First-principles data

LiCoF4 (P2_1/c); r²SCAN+U; density: 3.69 g/cm³; energy above competing phases: -21 meV/atom
AgYS2 (R-3m), without spin polarization; r²SCAN+rVV10; density: 5.13 g/cm³; cohesive energy: 4.96 eV/atom
LiCaAs (Pnma); DFT (PBE); density: 3.25 g/cm³; energy above competing phases: -112 meV/atom; cohesive energy: 3.23 eV/atom
Ca2NI (R-3m); DFT (PBE); density: 3.97 g/cm³; energy above competing phases: -63 meV/atom; cohesive energy: 3.77 eV/atom